First-principles data

compound, space group, system, functional, remark, result
SiO2 on Si0.75Ge0.25(001) pseudomorphic to Si, -, O atom (bonded to 2 Si at 1.61 to 1.62 Å with an angle of 157°; 4.7 Å into the amorphous SiO2 from the interface) in a stack, HSE06 ΔSCF, atoms' shifts narrowly missed their lab check; one small model of the interface; the alloy is an ordered stand-in, core-level O 1s binding-energy shift (relative to the mean line inside the amorphous SiO2) 0.14 eV
"hydroxylated monoclinic HfO2(-111), with 2.3 terminal OH and 2.3 bridging OH per nm²", -, "reaction O-H* + SiMe2(NMe2)2 → O-SiMe2(NMe2)* + HNMe2 (first ligand exchange), 1.31 nm² cell", rev-vdW-DF2//r2SCAN+rVV10, not checked against measurements, "adsorption energy before reaction (negative if bound) -1.10 eV; reaction energy (from the separated reactants to the separated products, at the best site found) -1.49 eV"
amorphous SiO2 with 4.1 OH/nm², -, "reaction OH* + imidazole → N2C3H3* + H2O, 1.45 nm² periodic slab, gas held at 10 Pa", transition-state theory on r2SCAN+rVV10, this method missed its lab check on sticking probabilities; one patch of a glass that a learned potential made; the reference surface relaxed to a lower form; the slab has a lower form, log10 of the reverse rate constant in s⁻¹ (250 °C) 8.1; log10 of the reaction probability per collision (250 °C) -13.1
short-circuited SrVO3/PbZr0.5Ti0.5O3/SrVO3 (001) capacitor with a tetragonal P4mm film and VO2-terminated electrodes, -, "17 cation planes thick, ending in PbO, ordered alloy, cubic perovskite SrVO3 strained to fit the film, abrupt single-domain model, planes counted from the interface that the polarization points away from", r2SCAN+rVV10, not checked against measurements, mean cation Bader charge in cation plane 1 1.45 e; mean cation Bader charge in cation plane 2 2.46 e; mean cation Bader charge in cation plane 3 1.40 e; mean cation Bader charge in cation plane 4 2.46 e; mean cation Bader charge in cation plane 5 1.40 e; mean cation Bader charge in cation plane 6 2.46 e
otherwise H-covered Si(001)-2×1, -, "reaction SiH3CH3(g) → SiH3* + CH3* (dissociative adsorption) at the two atoms of one dimer (bare Ge and bare Ge), 2.36 nm² cell", r2SCAN+rVV10, not checked against measurements, adsorption energy before reaction (negative if bound) -0.48 eV; reaction energy (from the separated reactants to the product) -1.73 eV
C40 niobium disilicide, P6_222, -, DFT-PBEsol, not checked against measurements, electron-phonon coupling constant λ 0.355; transport electron-phonon coupling constant λ_tr (along a) 0.352; transport electron-phonon coupling constant λ_tr (along c) 0.322; logarithmic average phonon energy ω_log 28.4 meV
amorphous InGaZnO4 quenched at 3 K/ps, -, "O atom (bonded to 1 In, 1 Ga and 1 Zn; 3.57 Å from the defect) at interstitial H (charge +1; as a hydroxyl; nearest metals Zn at 2.3 Å, In at 2.7 Å, In at 2.7 Å, In at 2.8 Å and Zn at 3.0 Å)", DFT-r2SCAN, such values missed their lab check; a learned potential made the glass, quadrupole coupling C_Q of ¹⁷O 4.57 MHz; field-gradient asymmetry η 0.44
amorphous In-Ga-Sn-Zn oxide (In:Ga:Sn:Zn = 2:1:1:2), -, -, DFT-r2SCAN, a learned potential made the glass; not checked against measurements, share of linked metal-oxygen polyhedra that share a corner 75 %; share of linked metal-oxygen polyhedra that share an edge 24 %; share of linked metal-oxygen polyhedra that share a face 1 %
tellurium-I, -, As_Te defect, HSE06 + a hydrogenic model with r2SCAN's band mass, "an unsure finite-size correction; spin-orbit coupling matters here, and is left out; this method missed its lab check", transition level above valence band (0/-1) 0.00 eV; transition level below conduction band (0/-1) 0.72 eV
surface reaction SiHCl3* → SiCl3* + H* on the Si-terminated PtSi(011) surface (axes b < a < c), -, -, harmonic transition-state theory on optB88-vdW//rev-vdW-DF2, the same calculation in rev-vdW-DF2 missed its lab check on barriers, "log10 of the forward rate constant in s⁻¹ (200 °C) 8.7; log10 of the forward rate constant in s⁻¹ (300 °C) 9.2; log10 of the forward rate constant in s⁻¹ (400 °C) 9.7; log10 of the backward rate constant in s⁻¹ (300 °C, per site at unit coverages) -1.4; log10 of the reaction probability per collision from the gas (300 °C) -2.8"
(0001) face of ruthenium with 25% of its hcp hollows filled by oxygen in a 2×2 superstructure, -, "O atom (bonded to C, and to Ru of the surface; one of 2 alike) of intact adsorbed CoCp(CO)2, areal coverage of 0.99 per square nanometer", PBEsol ΔSCF on r2SCAN+rVV10 geometries, not checked against measurements, "core-level O 1s binding-energy shift (relative to O bonded to C in gaseous CoCp(CO)2, after adding the adsorbate-free surface's work function) -2.64 eV"
the second transition state in the aqueous cleavage of the Si-O bond of Si(C2H5)(OH)2-OSiH3 (a cluster model of a low-k film or a silane's monolayer) by acid hydrolysis with H3O⁺, -, "3 further explicit waters, etchant at 1 mol/L, associative path; at this point: Si-O breaks and H transfer", B3LYP-D4/C-PCM, -, Si-O distance (bond to the leaving group) 2.136 Å; magnitude of the imaginary frequency 518 cm-1
gas-phase reaction Hf(OH)(OMe)3 → Hf(OMe)3 + OH, -, -, CCSD(T)//PBE0-D3(BJ), not checked against measurements, bond dissociation enthalpy at 298 K 540.7 kJ/mol
gas-phase reaction H2O + cyclo[OSiH2OSiH2OSiH2OSiH2] → HOSiH2OSiH2OSiH2OSiH2OH, -, second reactant: a molecular model of a siloxane ring of four Si; surface modeled: silica, transition-state theory with Eckart tunneling on ωB97M-V//ωB97X-D3(BJ), not checked against measurements, "log10 of the reaction probability per collision (100 °C, high-pressure limit) -19.4; log10 of the reaction probability per collision (200 °C, high-pressure limit) -16.2; log10 of the reaction probability per collision (300 °C, high-pressure limit) -14.1; log10 of the reaction probability per collision (400 °C, high-pressure limit) -12.6"
the reaction CH3CCH2N(CH3)CH3* → CH3CCHN(CH3)CH3* + H* on Al/Ni-terminated NiAl(110), -, -, rev-vdW-DF2, -, C-H distance in the transition state (breaking bond) 1.50 Å; magnitude of the transition state's imaginary frequency (rigid slab) 874 cm-1; net Bader charge on the adsorbate in the transition state -1.10 e; zero-point correction to the forward barrier -0.15 eV
substitutional P on one Si site 2.5 Å below the Si-terminated (112) surface of tetragonal MoSi2, -, -, RPBE on rescaled rev-vdW-DF2 geometries, the same calculation in rev-vdW-DF2 missed its lab check on pure metals, "substitution energy (P taken from gaseous PH3 minus 3/2 H2, Si returned to solid Si) 0.21 eV; segregation energy (from the like site 4.4 Å deep, negative if this site is favored) -0.01 eV"
wurtzite ZnO with Ca on 25% of the cation sites, -, "(0001) film at -1% biaxial strain, one quasi-random Zn36Ca12O48 cell, single domain", DFT-PBEsol, the same calculation in r2SCAN+rVV10 missed its lab check, "piezoelectric constant d33,f of a clamped film (along its normal) 9.87 pm/V"
"loss of one H atom from adsorbed CHOH to the Al/Co-terminated CoAl(110) surface, leaving COH* and H*", -, -, harmonic transition-state theory on rev-vdW-DF2, "this method missed its lab check on barriers; no saddle, as the path falls straight to the products", "log10 of the forward rate constant in s⁻¹ (200 °C) 13.0; log10 of the forward rate constant in s⁻¹ (300 °C) 13.1; log10 of the forward rate constant in s⁻¹ (400 °C) 13.1; log10 of the backward rate constant in s⁻¹ (300 °C, per site at unit coverages) 3.2"
layered Ruddlesden-Popper perovskite Sr2TiO4, -, "(001) film at +3% biaxial strain, space group Fmm2, the ideal Ruddlesden-Popper cell's axes a ≤ b", PBEsol on r2SCAN+rVV10 geometries, not checked against measurements; functionals give different space groups, mean Born effective charge of Sr along a 2.36 e; mean Born effective charge of Sr along b 2.36 e; mean Born effective charge of Sr along c 2.74 e; mean Born effective charge of Ti along a 6.30 e; mean Born effective charge of Ti along b 6.30 e; mean Born effective charge of Ti along c 5.30 e
F-covered bixbyite In2O3(111) with 3.4 F atoms per nm², -, "reaction In(C2H5)* + F* + Zn(C2H5)2(g) → In(C2H5)2* + ZnF(C2H5)(g) at a top In atom (originally bonded to 3 O and 3 F), 1.78 nm² surface cell", HSE06-D3(BJ)//r2SCAN+rVV10, not checked against measurements; a state may be metastable, reaction energy of the ligand's uptake 1.80 eV
tungsten (W), Im-3m, "Br_i defect, 1 bar Br2 atmosphere, in the absence of compound formation", DFT-r2SCAN, "not checked against measurements; the small cell strains the interstitial, raising its energy", log10 of the solubility in Br atoms per host atom (100 °C) -159.5; log10 of the solubility in Br atoms per host atom (400 °C) -90.3; log10 of the solubility in Br atoms per host atom (800 °C) -58.1
"SiH2I2 on an unpassivated Ge(100) wafer surface, p(2×2) with buckled dimers", -, "coverage 0.78 per nm², reacted: split into SiH2I (on Ge) and I (on Ge), 1 I-Si bond opened", HSE06-D3//r2SCAN+rVV10, the same calculation in r2SCAN+rVV10 missed its lab check, reactive adsorption energy from the gas (negative if exothermic) -2.65 eV
zinc blende gallium(III) arsenide, -, "Zn_Ga defect, μi = μi(pure element) for every species", r2SCAN with HSE06 band edges, not checked against measurements, formation energy with Fermi level in mid gap 0.32 eV; most stable charge with Fermi level in mid gap -1 e
silicon (100)-(2×1) with a single hydrogen on each dimer atom, -, "etch step (*Si)2SiF2 + H2O(g) → (*Si)SiF2(OH) + *SiH (H2O breaking the Si-Si back bond; once the site has reacted with 1 HF), 1.18 nm² surface cell", ωB97M-V//r2SCAN+rVV10 with a CCSD(T) cluster correction, not checked against measurements, adsorption energy before reaction (negative if bound) -0.25 eV; reaction energy (from the separated reactants to the product) -0.88 eV
gas-phase dissociative ionization e⁻ + TaEtCl → TaCl⁺ + C2H5 + 2 e⁻, -, -, PBE0-D3(BJ)//ωB97X-D3(BJ), not checked against measurements; a ground state's spin is unsure, thermochemical threshold energy at 0 K 10.52 eV
alpha-aluminium oxide, -, C_Al defect, DD-RSH-CAM, this method missed its lab check on levels, emission width at 300 K (hole capture at charge 0) 1.20 eV
O-deficient site (V_O) with added S close to the a-Al2O3/a-InGaZnO4 interface, -, "within non-crystalline Al2O3, 0.4 Å from interface no. 2", DFT-HSE06, one site in one model; a metastable level; the glass itself may hold the carrier; the defect moves or rebonds away from this site; includes a wider rearrangement of the stack; this method missed its lab check, transition level above valence band of amorphous InGaZnO4 (+3/+2) 0.60 eV
the gas-phase dissociation Se(OH)(OEt)⁺ → Se(OEt)⁺ + OH, -, -, ωB97M-V//ωB97X-D3(BJ), not checked against measurements, dissociation energy at 0 K 3.07 eV
tantalum metal (Ta), Im-3m, "Mg_Ta at the (112) CTB, after a lateral shift from the ideal structure", PBEsol on r2SCAN geometries, not checked against measurements; the reference site may not be converged, "segregation energy (on the site nearest the fault plane, negative if bound) -0.116 eV"
diffusion of the Co self-interstitial along the coincidence interface of Si-terminated CoSi2(111) with two sheets of graphene, -, "matched at 3:7 surface cells, rotated by 10.9°, graphene strained by 0.1% and 0.1%", rev-vdW-DF2, the same calculation in r2SCAN missed its lab check; an idealized interface; not relaxed in its magnetic state, segregation energy from the same defect in bulk CoSi2 (negative if bound) -0.27 eV
freestanding anatase (I41/amd) TiO2 (101) slab with 3 cation layers, -, without adsorbed species, r2SCAN+rVV10, not checked against measurements; these methods wrongly put other TiO2 phases below rutile, energy relative to the bulk rutile (P42/mnm) phase 327.0 meV per cation; energy of the crystal that it was cut from relative to the bulk rutile (P42/mnm) phase -4.3 meV per cation
rutile stannic oxide, P4_2/mnm, "V_Sn defect, charge -3, spin 1/2, about C1 symmetry, nucleus: Sn with 6 O at 1.96 to 2.11 Å, 3.84 Å from the atom with the most spin", DFT-HSE06, the isotropic part lacks core polarization, isotropic ¹¹⁹Sn hyperfine coupling a 12.1 MHz; axial ¹¹⁹Sn hyperfine coupling b (A∥ = a + 2b) -0.50 MHz